PBEsol run on PrRbSe₂ (R-3m), (10-10) in-plane biaxial strain of +0.8% finished: strain perpendicular to the (10-10) plane = -0.240 %
r2SCAN run on LuGe₃O₆H₃ (R3m) finished: reciprocal of the direction-averaged inverse hole effective mass = 3.244 m_e
r2SCAN run on PbZrSr₂O₆ (I4/m), fixed Sr₂ZrRuO₆ cell finished: average nearest-neighbor distance = 2.123 angstrom, average nearest-neighbor distance at the 6-coordinate Pb site = 2.087 angstrom
r2SCAN+D3(BJ) run on O (Cmcm), started as Cmcm finished: atomic volume = 11.6 Å3/atom